Relaxed structures from a DFT study of these cases:
- a 2-atom Zn cluster on bare θ-TaN(0001), ending in Ta
- a single Zn adatom on bare θ-TaN(0001), ending in Ta
- a 3-atom Zn cluster on bare θ-TaN(0001), ending in Ta
- a 4-atom Zn cluster on bare θ-TaN(0001), ending in Ta
- a 5-atom Zn cluster on bare θ-TaN(0001), ending in Ta
- a 6-atom Zn cluster on bare θ-TaN(0001), ending in Ta

They can include metastable forms and reference structures, such as a clean host or a free molecule. Learned potentials proposed many of the starting structures, and made any amorphous part.

A slab (N36Ta48Zn2), relaxed in RPBE with the first 36 atoms held:
86
Lattice="10.1499 0 0 -5.0749 8.79 0 0 0 27.1" pbc="T T F"
Ta 0 0 2
Ta 5.075 0 2
Ta 2.537 1.465 2
Ta 7.612 1.465 2
Ta 0 2.93 2
Ta 5.075 2.93 2
Ta -2.538 4.395 2
Ta 2.537 4.395 2
Ta 0 5.86 2
Ta 5.075 5.86 2
Ta -2.538 7.325 2
Ta 2.537 7.325 2
N 3.383 0 3.44
N 8.458 0 3.44
N 0.846 1.465 3.44
N 5.921 1.465 3.44
N -1.692 2.93 3.44
N 3.383 2.93 3.44
N 0.846 4.395 3.44
N 5.921 4.395 3.44
N -1.692 5.86 3.44
N 3.383 5.86 3.44
N -4.229 7.325 3.44
N 0.846 7.325 3.44
Ta 0 0 4.88
Ta 5.075 0 4.88
Ta 2.537 1.465 4.88
Ta 7.612 1.465 4.88
Ta 0 2.93 4.88
Ta 5.075 2.93 4.88
Ta -2.538 4.395 4.88
Ta 2.537 4.395 4.88
Ta 0 5.86 4.88
Ta 5.075 5.86 4.88
Ta -2.538 7.325 4.88
Ta 2.537 7.325 4.88
N 3.383 0 6.346
N 8.458 0 6.346
N 0.846 1.465 6.345
N 5.92 1.465 6.346
N -1.692 2.93 6.346
N 3.383 2.93 6.346
N 0.846 4.395 6.346
N 5.92 4.394 6.345
N -1.692 5.86 6.346
N 3.383 5.86 6.346
N -4.229 7.325 6.346
N 0.845 7.326 6.345
Ta 0 0 7.811
Ta 5.074 0.001 7.814
Ta 2.539 1.465 7.814
Ta 7.612 1.465 7.813
Ta 0 2.93 7.811
Ta 5.074 2.929 7.814
Ta -2.538 4.394 7.811
Ta 2.537 4.395 7.813
Ta -0.001 5.86 7.811
Ta 5.074 5.86 7.811
Ta -2.538 7.325 7.813
Ta 2.537 7.326 7.811
N 8.462 0.001 9.25
N 0.838 1.465 9.246
N -1.688 2.93 9.25
N 0.844 4.399 9.25
N 5.924 4.401 9.246
N -1.694 5.857 9.25
N 3.381 5.863 9.25
N 0.849 7.319 9.246
N 5.919 7.321 9.25
N 5.927 1.465 9.253
N 3.38 2.936 9.253
N -1.695 8.784 9.253
Ta 0.002 0.003 10.732
Ta 2.514 1.465 10.732
Ta 7.622 1.465 10.733
Ta 0.002 2.927 10.732
Ta 5.086 2.95 10.732
Ta 2.532 4.404 10.733
Ta 7.609 4.395 10.732
Ta 0.002 5.863 10.732
Ta 5.077 5.857 10.732
Ta -2.543 7.316 10.733
Ta 2.534 7.325 10.732
Ta 0.011 8.77 10.732
Zn 4.229 1.465 12.888
Zn 4.233 1.466 15.457

A slab (N36Ta48Zn3), relaxed in PBEsol with the first 36 atoms held:
87
Lattice="10.1499 0 0 -5.0749 8.79 0 0 0 27.1" pbc="T T F"
Ta 0 0 2
Ta 5.075 0 2
Ta 2.537 1.465 2
Ta 7.612 1.465 2
Ta 0 2.93 2
Ta 5.075 2.93 2
Ta -2.538 4.395 2
Ta 2.537 4.395 2
Ta 0 5.86 2
Ta 5.075 5.86 2
Ta -2.538 7.325 2
Ta 2.537 7.325 2
N 3.383 0 3.44
N 8.458 0 3.44
N 0.846 1.465 3.44
N 5.921 1.465 3.44
N -1.692 2.93 3.44
N 3.383 2.93 3.44
N 0.846 4.395 3.44
N 5.921 4.395 3.44
N -1.692 5.86 3.44
N 3.383 5.86 3.44
N -4.229 7.325 3.44
N 0.846 7.325 3.44
Ta 0 0 4.88
Ta 5.075 0 4.88
Ta 2.537 1.465 4.88
Ta 7.612 1.465 4.88
Ta 0 2.93 4.88
Ta 5.075 2.93 4.88
Ta -2.538 4.395 4.88
Ta 2.537 4.395 4.88
Ta 0 5.86 4.88
Ta 5.075 5.86 4.88
Ta -2.538 7.325 4.88
Ta 2.537 7.325 4.88
N 3.383 -0.001 6.318
N 8.457 0 6.319
N 0.845 1.464 6.317
N 5.92 1.466 6.319
N -1.692 2.93 6.318
N 3.382 2.931 6.319
N 0.847 4.395 6.32
N 5.921 4.396 6.318
N -1.691 5.86 6.319
N 3.383 5.86 6.319
N -4.229 7.324 6.319
N 0.846 7.326 6.318
Ta 0 0 7.757
Ta 5.074 0.002 7.756
Ta 2.535 1.465 7.754
Ta 7.61 1.465 7.758
Ta 0.001 2.928 7.754
Ta 5.073 2.93 7.759
Ta -2.536 4.396 7.756
Ta 2.537 4.394 7.762
Ta 0.001 5.859 7.759
Ta 5.077 5.859 7.753
Ta -2.537 7.323 7.758
Ta 2.536 7.327 7.753
N 3.377 0.006 9.162
N 8.466 0.011 9.168
N 0.842 1.459 9.166
N 5.91 1.476 9.173
N -1.684 2.928 9.162
N 3.377 2.928 9.176
N 0.847 4.388 9.176
N 5.927 4.386 9.162
N -1.677 5.856 9.173
N 3.379 5.854 9.158
N -4.224 7.338 9.168
N 0.835 7.326 9.162
Ta 5.036 0.016 10.618
Ta 2.528 1.458 10.614
Ta 7.621 1.498 10.621
Ta -0.001 2.918 10.614
Ta 5.07 2.942 10.631
Ta -2.505 4.37 10.618
Ta 5.068 5.835 10.609
Ta 0.012 5.862 10.631
Ta -2.513 7.35 10.621
Ta 2.52 7.306 10.609
Ta 5.072 8.786 10.628
Ta 2.531 4.383 10.651
Zn 6.497 5.819 12.699
Zn 1.791 8.536 12.699
Zn 3.723 6.449 12.759

A slab (N36Ta48Zn3), relaxed in PBEsol with the first 36 atoms held:
87
Lattice="10.1499 0 0 -5.0749 8.79 0 0 0 27.1" pbc="T T F"
Ta 0 0 2
Ta 5.075 0 2
Ta 2.537 1.465 2
Ta 7.612 1.465 2
Ta 0 2.93 2
Ta 5.075 2.93 2
Ta -2.538 4.395 2
Ta 2.537 4.395 2
Ta 0 5.86 2
Ta 5.075 5.86 2
Ta -2.538 7.325 2
Ta 2.537 7.325 2
N 3.383 0 3.44
N 8.458 0 3.44
N 0.846 1.465 3.44
N 5.921 1.465 3.44
N -1.692 2.93 3.44
N 3.383 2.93 3.44
N 0.846 4.395 3.44
N 5.921 4.395 3.44
N -1.692 5.86 3.44
N 3.383 5.86 3.44
N -4.229 7.325 3.44
N 0.846 7.325 3.44
Ta 0 0 4.88
Ta 5.075 0 4.88
Ta 2.537 1.465 4.88
Ta 7.612 1.465 4.88
Ta 0 2.93 4.88
Ta 5.075 2.93 4.88
Ta -2.538 4.395 4.88
Ta 2.537 4.395 4.88
Ta 0 5.86 4.88
Ta 5.075 5.86 4.88
Ta -2.538 7.325 4.88
Ta 2.537 7.325 4.88
N 8.457 0.001 6.317
N 0.846 1.465 6.318
N 5.922 1.465 6.317
N -1.691 2.931 6.316
N 3.385 2.929 6.318
N 0.847 4.394 6.316
N 5.92 4.396 6.318
N -1.693 5.861 6.316
N 3.383 5.859 6.317
N -4.231 7.326 6.318
N 0.845 7.324 6.316
N -1.692 8.789 6.317
Ta -0.002 0.002 7.759
Ta 2.54 1.464 7.758
Ta 7.613 1.466 7.76
Ta 0.002 2.929 7.755
Ta 5.078 2.93 7.759
Ta 2.538 4.394 7.758
Ta 7.61 4.396 7.755
Ta 0 5.86 7.754
Ta 5.072 5.862 7.758
Ta -2.539 7.325 7.758
Ta 2.535 7.324 7.754
Ta 0 8.788 7.754
N 8.445 0.002 9.167
N 0.856 1.458 9.165
N 5.928 1.454 9.167
N -1.69 2.933 9.154
N 3.391 2.929 9.169
N 0.855 4.408 9.16
N 5.909 4.4 9.165
N -1.685 5.874 9.16
N 3.37 5.856 9.165
N -4.234 7.332 9.169
N 0.841 7.317 9.165
N -1.689 8.776 9.165
Ta 2.563 1.439 10.621
Ta 7.616 1.471 10.645
Ta 5.074 2.905 10.624
Ta 0.021 2.95 10.612
Ta -2.531 4.424 10.612
Ta 2.554 4.386 10.637
Ta 0.006 5.87 10.622
Ta 5.039 5.87 10.621
Ta -2.554 7.334 10.637
Ta 2.53 7.319 10.612
Ta -0.002 8.78 10.611
Ta 5.053 8.778 10.624
Zn 0.773 1.713 12.704
Zn 6.169 4.451 12.703
Zn -1.443 3.36 12.753

A slab (N36Ta48Zn3), relaxed in PBEsol with the first 36 atoms held:
87
Lattice="10.1499 0 0 -5.0749 8.79 0 0 0 27.1" pbc="T T F"
Ta 0 0 2
Ta 5.075 0 2
Ta 2.537 1.465 2
Ta 7.612 1.465 2
Ta 0 2.93 2
Ta 5.075 2.93 2
Ta -2.538 4.395 2
Ta 2.537 4.395 2
Ta 0 5.86 2
Ta 5.075 5.86 2
Ta -2.538 7.325 2
Ta 2.537 7.325 2
N 3.383 0 3.44
N 8.458 0 3.44
N 0.846 1.465 3.44
N 5.921 1.465 3.44
N -1.692 2.93 3.44
N 3.383 2.93 3.44
N 0.846 4.395 3.44
N 5.921 4.395 3.44
N -1.692 5.86 3.44
N 3.383 5.86 3.44
N -4.229 7.325 3.44
N 0.846 7.325 3.44
Ta 0 0 4.88
Ta 5.075 0 4.88
Ta 2.537 1.465 4.88
Ta 7.612 1.465 4.88
Ta 0 2.93 4.88
Ta 5.075 2.93 4.88
Ta -2.538 4.395 4.88
Ta 2.537 4.395 4.88
Ta 0 5.86 4.88
Ta 5.075 5.86 4.88
Ta -2.538 7.325 4.88
Ta 2.537 7.325 4.88
N 3.382 -0.001 6.319
N 0.848 1.465 6.32
N 5.921 1.465 6.317
N -1.691 2.931 6.319
N 3.382 2.931 6.319
N 0.846 4.395 6.319
N 5.921 4.396 6.319
N -1.693 5.858 6.32
N 3.382 5.862 6.32
N -4.229 7.325 6.319
N 0.846 7.324 6.319
N 3.384 8.789 6.319
Ta 0.001 0.001 7.757
Ta 5.074 -0.001 7.754
Ta 2.539 1.465 7.759
Ta 7.613 1.465 7.754
Ta 0.001 2.929 7.757
Ta 5.074 2.931 7.754
Ta 2.537 4.396 7.757
Ta 7.611 4.394 7.759
Ta -0.001 5.859 7.757
Ta 5.074 5.861 7.757
Ta -2.538 7.324 7.757
Ta 2.537 7.326 7.759
N 0.844 1.465 9.172
N 5.92 1.466 9.168
N -1.687 2.933 9.163
N 3.378 2.933 9.163
N 0.845 4.395 9.169
N 5.92 4.401 9.163
N -1.691 5.862 9.171
N 3.384 5.858 9.172
N -4.229 7.325 9.169
N 0.846 7.319 9.163
N -1.698 8.787 9.163
N 3.388 8.786 9.164
Ta 0.02 0.001 10.625
Ta 2.536 1.465 10.627
Ta 7.647 1.466 10.603
Ta 0.019 2.93 10.625
Ta 5.058 2.959 10.603
Ta -2.537 4.396 10.628
Ta 2.53 4.412 10.624
Ta -0.011 5.843 10.624
Ta 5.064 5.875 10.624
Ta -2.547 7.309 10.625
Ta 2.538 7.324 10.628
Ta -0.019 8.76 10.603
Zn 6.686 0.141 12.766
Zn 4.389 1.456 12.771
Zn 6.695 2.786 12.772

A slab (N36Ta48Zn3), relaxed in PBEsol with the first 36 atoms held:
87
Lattice="10.1499 0 0 -5.0749 8.79 0 0 0 27.1" pbc="T T F"
Ta 0 0 2
Ta 5.075 0 2
Ta 2.537 1.465 2
Ta 7.612 1.465 2
Ta 0 2.93 2
Ta 5.075 2.93 2
Ta -2.538 4.395 2
Ta 2.537 4.395 2
Ta 0 5.86 2
Ta 5.075 5.86 2
Ta -2.538 7.325 2
Ta 2.537 7.325 2
N 3.383 0 3.44
N 8.458 0 3.44
N 0.846 1.465 3.44
N 5.921 1.465 3.44
N -1.692 2.93 3.44
N 3.383 2.93 3.44
N 0.846 4.395 3.44
N 5.921 4.395 3.44
N -1.692 5.86 3.44
N 3.383 5.86 3.44
N -4.229 7.325 3.44
N 0.846 7.325 3.44
Ta 0 0 4.88
Ta 5.075 0 4.88
Ta 2.537 1.465 4.88
Ta 7.612 1.465 4.88
Ta 0 2.93 4.88
Ta 5.075 2.93 4.88
Ta -2.538 4.395 4.88
Ta 2.537 4.395 4.88
Ta 0 5.86 4.88
Ta 5.075 5.86 4.88
Ta -2.538 7.325 4.88
Ta 2.537 7.325 4.88
N 8.457 0.001 6.316
N 0.845 1.464 6.316
N 5.92 1.467 6.316
N -1.692 2.93 6.316
N 3.383 2.93 6.316
N 0.848 4.395 6.316
N 5.921 4.395 6.318
N -1.69 5.86 6.316
N 3.383 5.86 6.318
N -4.23 7.324 6.317
N 0.846 7.325 6.316
N -1.693 8.788 6.315
Ta 5.073 0 7.754
Ta 10.149 0 7.757
Ta 2.536 1.463 7.753
Ta 7.611 1.467 7.757
Ta 0.001 2.929 7.754
Ta 5.076 2.931 7.759
Ta -2.536 4.395 7.758
Ta 2.537 4.396 7.759
Ta 0.002 5.86 7.758
Ta 5.075 5.861 7.763
Ta -2.538 7.324 7.757
Ta 2.537 7.327 7.758
N 8.456 0.017 9.164
N 0.841 1.457 9.165
N 5.915 1.465 9.166
N -1.683 2.923 9.162
N 3.376 2.918 9.154
N 0.848 4.39 9.166
N 5.927 4.396 9.171
N -1.676 5.867 9.164
N 3.381 5.866 9.171
N -4.224 7.334 9.164
N 0.835 7.329 9.162
N -1.696 8.782 9.164
Ta 5.06 0 10.612
Ta 2.526 1.446 10.614
Ta 7.596 1.487 10.633
Ta 0.007 2.917 10.612
Ta 5.046 2.927 10.622
Ta -2.501 4.405 10.61
Ta 2.549 4.369 10.622
Ta 0.027 5.857 10.633
Ta 5.084 5.875 10.63
Ta -2.534 7.304 10.625
Ta 2.527 7.362 10.61
Ta 5.055 8.783 10.626
Zn 6.051 4.343 12.714
Zn 3.27 5.948 12.714
Zn 4.965 5.675 14.463

A slab (N36Ta48Zn3, net moment 4 μB), relaxed in r2SCAN+rVV10 with the first 36 atoms held:
87
Lattice="10.1499 0 0 -5.0749 8.79 0 0 0 27.1" pbc="T T F"
Ta 0 0 2
Ta 5.075 0 2
Ta 2.537 1.465 2
Ta 7.612 1.465 2
Ta 0 2.93 2
Ta 5.075 2.93 2
Ta -2.538 4.395 2
Ta 2.537 4.395 2
Ta 0 5.86 2
Ta 5.075 5.86 2
Ta -2.538 7.325 2
Ta 2.537 7.325 2
N 3.383 0 3.44
N 8.458 0 3.44
N 0.846 1.465 3.44
N 5.921 1.465 3.44
N -1.692 2.93 3.44
N 3.383 2.93 3.44
N 0.846 4.395 3.44
N 5.921 4.395 3.44
N -1.692 5.86 3.44
N 3.383 5.86 3.44
N -4.229 7.325 3.44
N 0.846 7.325 3.44
Ta 0 0 4.88
Ta 5.075 0 4.88
Ta 2.537 1.465 4.88
Ta 7.612 1.465 4.88
Ta 0 2.93 4.88
Ta 5.075 2.93 4.88
Ta -2.538 4.395 4.88
Ta 2.537 4.395 4.88
Ta 0 5.86 4.88
Ta 5.075 5.86 4.88
Ta -2.538 7.325 4.88
Ta 2.537 7.325 4.88
N 3.383 0 6.324
N 8.457 0.001 6.325
N 0.845 1.464 6.324
N 5.92 1.466 6.325
N -1.692 2.93 6.324
N 3.383 2.93 6.326
N 0.846 4.395 6.326
N 5.921 4.395 6.325
N -1.691 5.86 6.325
N 3.383 5.86 6.324
N -4.229 7.324 6.325
N 0.846 7.326 6.325
Ta -0.001 -0.001 7.769
Ta 5.075 0.002 7.768
Ta 2.535 1.464 7.765
Ta 7.609 1.465 7.768
Ta 0 2.928 7.765
Ta 5.072 2.931 7.771
Ta -2.536 4.397 7.768
Ta 2.537 4.394 7.772
Ta 0.002 5.858 7.771
Ta 5.077 5.86 7.765
Ta -2.537 7.322 7.768
Ta 2.536 7.327 7.765
N 3.379 0.005 9.178
N 8.466 0.01 9.185
N 0.842 1.459 9.188
N 5.91 1.476 9.192
N -1.685 2.929 9.178
N 3.375 2.929 9.194
N 0.849 4.388 9.194
N 5.925 4.386 9.178
N -1.677 5.856 9.192
N 3.378 5.851 9.177
N -4.225 7.337 9.185
N 0.836 7.324 9.178
Ta 5.03 0.021 10.649
Ta 2.523 1.458 10.642
Ta 7.625 1.507 10.647
Ta 0.001 2.915 10.642
Ta -2.497 4.367 10.649
Ta 5.067 5.829 10.635
Ta 2.514 7.303 10.635
Ta -2.508 7.357 10.647
Ta 5.072 2.942 10.664
Ta 2.526 4.376 10.681
Ta 0.012 5.864 10.664
Ta 5.07 8.782 10.66
Zn 6.521 5.836 12.713
Zn 1.794 8.566 12.713
Zn 3.771 6.531 12.787

A slab (N36Ta48Zn3), relaxed in RPBE with the first 36 atoms held:
87
Lattice="10.1499 0 0 -5.0749 8.79 0 0 0 27.1" pbc="T T F"
Ta 0 0 2
Ta 5.075 0 2
Ta 2.537 1.465 2
Ta 7.612 1.465 2
Ta 0 2.93 2
Ta 5.075 2.93 2
Ta -2.538 4.395 2
Ta 2.537 4.395 2
Ta 0 5.86 2
Ta 5.075 5.86 2
Ta -2.538 7.325 2
Ta 2.537 7.325 2
N 3.383 0 3.44
N 8.458 0 3.44
N 0.846 1.465 3.44
N 5.921 1.465 3.44
N -1.692 2.93 3.44
N 3.383 2.93 3.44
N 0.846 4.395 3.44
N 5.921 4.395 3.44
N -1.692 5.86 3.44
N 3.383 5.86 3.44
N -4.229 7.325 3.44
N 0.846 7.325 3.44
Ta 0 0 4.88
Ta 5.075 0 4.88
Ta 2.537 1.465 4.88
Ta 7.612 1.465 4.88
Ta 0 2.93 4.88
Ta 5.075 2.93 4.88
Ta -2.538 4.395 4.88
Ta 2.537 4.395 4.88
Ta 0 5.86 4.88
Ta 5.075 5.86 4.88
Ta -2.538 7.325 4.88
Ta 2.537 7.325 4.88
N 3.383 -0.001 6.346
N 8.457 0 6.347
N 0.845 1.464 6.346
N 5.919 1.466 6.347
N -1.692 2.93 6.346
N 3.382 2.931 6.348
N 0.847 4.395 6.348
N 5.921 4.396 6.347
N -1.691 5.859 6.347
N 3.383 5.86 6.348
N -4.229 7.324 6.347
N 0.846 7.326 6.347
Ta 0 0 7.811
Ta 5.075 0.002 7.811
Ta 2.535 1.464 7.808
Ta 7.609 1.465 7.812
Ta 0 2.928 7.808
Ta 5.073 2.931 7.814
Ta -2.536 4.396 7.811
Ta 2.537 4.395 7.817
Ta 0.002 5.859 7.814
Ta 5.076 5.86 7.812
Ta -2.537 7.322 7.812
Ta 2.536 7.327 7.812
N 3.377 0.003 9.247
N 0.842 1.458 9.249
N -1.686 2.927 9.246
N 5.924 4.388 9.246
N 3.38 5.856 9.247
N 0.838 7.325 9.246
N 8.465 0.009 9.25
N 5.91 1.476 9.256
N 3.377 2.929 9.258
N 0.848 4.389 9.258
N -1.677 5.856 9.256
N -4.225 7.335 9.251
Ta 5.035 0.016 10.729
Ta 2.527 1.459 10.722
Ta 7.618 1.494 10.737
Ta -0.001 2.918 10.722
Ta 5.07 2.942 10.745
Ta -2.503 4.369 10.728
Ta 5.072 5.84 10.737
Ta 0.013 5.862 10.745
Ta -2.516 7.344 10.738
Ta 2.521 7.313 10.736
Ta 5.071 8.783 10.737
Ta 2.532 4.385 10.761
Zn 6.5 5.774 12.915
Zn 1.76 8.529 12.913
Zn 3.651 6.323 12.961

A slab (N36Ta48Zn3, net moment 5.7 μB), relaxed in r2SCAN+rVV10 with the first 36 atoms held:
87
Lattice="10.1499 0 0 -5.0749 8.79 0 0 0 27.1" pbc="T T F"
Ta 0 0 2
Ta 5.075 0 2
Ta 2.537 1.465 2
Ta 7.612 1.465 2
Ta 0 2.93 2
Ta 5.075 2.93 2
Ta -2.538 4.395 2
Ta 2.537 4.395 2
Ta 0 5.86 2
Ta 5.075 5.86 2
Ta -2.538 7.325 2
Ta 2.537 7.325 2
N 3.383 0 3.44
N 8.458 0 3.44
N 0.846 1.465 3.44
N 5.921 1.465 3.44
N -1.692 2.93 3.44
N 3.383 2.93 3.44
N 0.846 4.395 3.44
N 5.921 4.395 3.44
N -1.692 5.86 3.44
N 3.383 5.86 3.44
N -4.229 7.325 3.44
N 0.846 7.325 3.44
Ta 0 0 4.88
Ta 5.075 0 4.88
Ta 2.537 1.465 4.88
Ta 7.612 1.465 4.88
Ta 0 2.93 4.88
Ta 5.075 2.93 4.88
Ta -2.538 4.395 4.88
Ta 2.537 4.395 4.88
Ta 0 5.86 4.88
Ta 5.075 5.86 4.88
Ta -2.538 7.325 4.88
Ta 2.537 7.325 4.88
N 8.457 0.002 6.322
N 0.844 1.464 6.321
N 5.92 1.466 6.322
N -1.692 2.93 6.322
N 3.383 2.93 6.322
N 0.847 4.395 6.322
N 5.921 4.395 6.324
N -1.69 5.86 6.322
N 3.383 5.86 6.324
N 0.845 7.325 6.322
N 5.92 7.324 6.323
N -1.692 8.788 6.321
Ta 5.073 0 7.766
Ta 10.149 0 7.768
Ta 2.535 1.462 7.764
Ta 7.612 1.467 7.769
Ta 0.001 2.928 7.766
Ta 5.075 2.931 7.769
Ta -2.536 4.395 7.768
Ta 2.537 4.396 7.769
Ta 0.002 5.861 7.769
Ta 5.075 5.86 7.776
Ta -2.538 7.324 7.768
Ta 2.536 7.326 7.768
N 8.456 0.017 9.179
N 0.841 1.458 9.182
N 5.915 1.465 9.182
N -1.684 2.923 9.18
N 3.376 2.917 9.169
N 0.848 4.39 9.183
N 5.926 4.397 9.188
N -1.676 5.867 9.179
N 3.383 5.866 9.188
N -4.226 7.331 9.182
N 0.836 7.329 9.18
N -1.696 8.782 9.182
Ta 5.058 0.003 10.644
Ta 2.526 1.445 10.643
Ta 0.01 2.917 10.644
Ta 5.041 2.926 10.647
Ta -2.501 4.41 10.631
Ta 2.55 4.364 10.646
Ta 2.533 7.364 10.631
Ta 7.593 1.49 10.666
Ta 0.03 5.856 10.666
Ta 5.082 5.872 10.661
Ta -2.535 7.301 10.654
Ta 5.052 8.78 10.654
Zn 6.089 4.289 12.752
Zn 3.207 5.95 12.752
Zn 4.949 5.644 14.442

A slab (N36Ta48Zn3), relaxed in RPBE with the first 36 atoms held:
87
Lattice="10.1499 0 0 -5.0749 8.79 0 0 0 27.1" pbc="T T F"
Ta 0 0 2
Ta 5.075 0 2
Ta 2.537 1.465 2
Ta 7.612 1.465 2
Ta 0 2.93 2
Ta 5.075 2.93 2
Ta -2.538 4.395 2
Ta 2.537 4.395 2
Ta 0 5.86 2
Ta 5.075 5.86 2
Ta -2.538 7.325 2
Ta 2.537 7.325 2
N 3.383 0 3.44
N 8.458 0 3.44
N 0.846 1.465 3.44
N 5.921 1.465 3.44
N -1.692 2.93 3.44
N 3.383 2.93 3.44
N 0.846 4.395 3.44
N 5.921 4.395 3.44
N -1.692 5.86 3.44
N 3.383 5.86 3.44
N -4.229 7.325 3.44
N 0.846 7.325 3.44
Ta 0 0 4.88
Ta 5.075 0 4.88
Ta 2.537 1.465 4.88
Ta 7.612 1.465 4.88
Ta 0 2.93 4.88
Ta 5.075 2.93 4.88
Ta -2.538 4.395 4.88
Ta 2.537 4.395 4.88
Ta 0 5.86 4.88
Ta 5.075 5.86 4.88
Ta -2.538 7.325 4.88
Ta 2.537 7.325 4.88
N 8.457 0.001 6.344
N 0.845 1.464 6.344
N 5.92 1.466 6.345
N -1.692 2.93 6.344
N 3.383 2.93 6.345
N 0.847 4.395 6.345
N 5.921 4.395 6.346
N -1.69 5.86 6.344
N 3.383 5.86 6.346
N 0.845 7.325 6.344
N 5.92 7.324 6.345
N -1.693 8.789 6.344
Ta 5.073 0.001 7.809
Ta 10.149 -0.001 7.812
Ta 2.536 1.463 7.809
Ta 7.612 1.467 7.813
Ta 0.001 2.929 7.809
Ta 5.075 2.931 7.814
Ta -2.536 4.395 7.811
Ta 2.538 4.396 7.814
Ta 0.001 5.86 7.813
Ta 5.075 5.86 7.818
Ta -2.538 7.324 7.812
Ta 2.536 7.326 7.811
N 8.456 0.014 9.247
N 0.841 1.457 9.249
N -1.683 2.923 9.246
N 3.377 2.92 9.241
N -1.679 5.865 9.247
N -4.226 7.331 9.25
N 0.835 7.329 9.246
N -1.696 8.783 9.249
N 5.915 1.466 9.25
N 0.849 4.39 9.25
N 5.927 4.396 9.252
N 3.381 5.866 9.252
Ta 5.06 0.002 10.725
Ta 2.526 1.446 10.728
Ta 7.598 1.485 10.746
Ta 0.009 2.918 10.725
Ta 5.05 2.93 10.741
Ta -2.505 4.403 10.72
Ta 2.549 4.373 10.741
Ta 0.025 5.857 10.747
Ta 5.079 5.867 10.745
Ta -2.535 7.304 10.739
Ta 2.528 7.358 10.72
Ta 5.056 8.781 10.739
Zn 6.096 4.321 12.932
Zn 3.225 5.974 12.931
Zn 5.035 5.803 14.748

A slab (N36Ta48Zn4), relaxed in PBEsol with the first 36 atoms held:
88
Lattice="10.1499 0 0 -5.0749 8.79 0 0 0 27.1" pbc="T T F"
Ta 0 0 2
Ta 5.075 0 2
Ta 2.537 1.465 2
Ta 7.612 1.465 2
Ta 0 2.93 2
Ta 5.075 2.93 2
Ta -2.538 4.395 2
Ta 2.537 4.395 2
Ta 0 5.86 2
Ta 5.075 5.86 2
Ta -2.538 7.325 2
Ta 2.537 7.325 2
N 3.383 0 3.44
N 8.458 0 3.44
N 0.846 1.465 3.44
N 5.921 1.465 3.44
N -1.692 2.93 3.44
N 3.383 2.93 3.44
N 0.846 4.395 3.44
N 5.921 4.395 3.44
N -1.692 5.86 3.44
N 3.383 5.86 3.44
N -4.229 7.325 3.44
N 0.846 7.325 3.44
Ta 0 0 4.88
Ta 5.075 0 4.88
Ta 2.537 1.465 4.88
Ta 7.612 1.465 4.88
Ta 0 2.93 4.88
Ta 5.075 2.93 4.88
Ta -2.538 4.395 4.88
Ta 2.537 4.395 4.88
Ta 0 5.86 4.88
Ta 5.075 5.86 4.88
Ta -2.538 7.325 4.88
Ta 2.537 7.325 4.88
N 8.459 -0.001 6.318
N 0.845 1.465 6.319
N 5.921 1.464 6.318
N -1.691 2.93 6.318
N 3.383 2.93 6.318
N 0.845 4.395 6.318
N 5.921 4.394 6.318
N -1.693 5.86 6.319
N 3.382 5.859 6.318
N 0.845 7.326 6.318
N 5.92 7.324 6.319
N -1.692 8.789 6.318
Ta -0.001 0 7.76
Ta 5.075 0 7.758
Ta 2.538 1.464 7.756
Ta 7.613 1.465 7.757
Ta -0.002 2.929 7.76
Ta 5.074 2.93 7.757
Ta -2.537 4.396 7.758
Ta 2.538 4.395 7.758
Ta -0.001 5.859 7.756
Ta 5.073 5.86 7.757
Ta -2.538 7.324 7.759
Ta 2.538 7.324 7.757
N 0.852 1.465 9.176
N 5.921 1.464 9.165
N 3.383 2.937 9.166
N 8.451 2.931 9.171
N 0.847 4.405 9.163
N 5.924 4.402 9.169
N -1.692 5.858 9.172
N 3.383 5.86 9.172
N 0.85 7.316 9.169
N 5.922 7.315 9.165
N -1.693 8.781 9.166
N 3.377 8.788 9.17
Ta 2.554 1.464 10.618
Ta 7.606 1.464 10.616
Ta 5.093 2.934 10.621
Ta -0.009 2.976 10.623
Ta 2.53 4.398 10.621
Ta 7.6 4.403 10.625
Ta 5.072 5.84 10.625
Ta -0.001 5.882 10.624
Ta -2.546 7.317 10.623
Ta 2.527 7.317 10.624
Ta 5.065 8.749 10.626
Ta 0.017 8.782 10.622
Zn 1.56 0.161 12.805
Zn -0.733 1.483 12.759
Zn 4.014 1.458 12.75
Zn 1.559 2.768 12.804
